Calculations on indium orthotantalate (Cmmm) (under +2% of biaxial strain in the (100) plane ({110} on the underlying tetragonal axes)) with PBE yield a lattice parameter along the a axis of 6.782 Å, a b lattice parameter of 7.239 Å and a unit-cell parameter c of 3.229 Å.
Calculations on a chlorine substitutional on sulfur (Cl<sub>S</sub>) (next to 3 Mo) in MoS<sub>4</sub>Ta (P-6m2) (25% Cl) with LDA yield a DOS within ~0.4 eV of E<sub>F</sub> of 0.674 states/eV per atom.